At the HISS level, Cd2Ge2As3P (C2) shows an electron effective mass of 0.07 electron masses. According to optB88-vdW, Pb5S3Se2 (R-3m) (remark: doubtful) has an electron effective mass of 0.15 electron masses. According to DFT-r2SCAN, KAuSe (Cmcm) (remark: doubtful) has an electron effective mass of 0.41 electron masses. At the DFT-r2SCAN level, InAl3P2Sb2 (P3m1) shows an electron effective mass of 0.23 electron masses.